Calculated properties

1. HZO (Pc), N_O-Sc_Hf, polar orthorhombic phase, alternating Hf and Zr (001) planes, +1 charge state, 3-fold coordinated O site, C1 symmetry: HSE06 at r2SCAN's lattice N-O bond distance at the defect site 1.379 Å